Computed values

A surface Mo atom (bonded to 2 H and 10 Mo, and to Si of the adsorbate; 0.1 Å above the adsorbate-free surface's top heavy atom) beside reacted trisilylamine (split into H7NSi3 (on Mo) and 2 × H (on Mo)) on uncovered (110) face of molybdenum (surface coverage 0.89 nm⁻²) was studied in RPBE ΔSCF on r2SCAN+rVV10 geometries (remark: its lab check passed, but had no case like this; other products may be lower), where its Mo 3d5/2 core-level binding energy relative to E<sub>F</sub> (calibrated against one experimental peak) equals 227.77 eV and its Mo 3d5/2 chemical shift referenced to the substrate's own Mo 3d5/2 line equals -0.12 eV.